| Formula | Symmetry | Case | Functional | Remark | Result |
|---|---|---|---|---|---|
| monoclinic ordered FrBr<sub>0.4</sub>I<sub>0.6</sub>(1 1 0) | C2/m, No. 12 | slab thickness = 10.1 Å | r²SCAN | - | valence band maximum below the vacuum level 5.3 eV |
| beta-Ti3Au | Pm-3n | W substituting for Au, 1 in 8 | r²SCAN+SOC | doubtful: it includes the strain energy of another functional's geometry | ΔE<sub>sub</sub> 2.1 eV |
| hexagonal Mg<sub>3</sub>Y<sub>3</sub>RhPd<sub>2</sub>(10-10) | P-62m, No. 189 | slab thickness = 19.0 Å | optPBE-vdW | - | work function φ 3.3 eV |
| rhombohedral RuCo<sub>6</sub>(10-11) | R-3, No. 148 | slab thickness = 8.3 Å | GAM | - | work function φ 4.2 eV |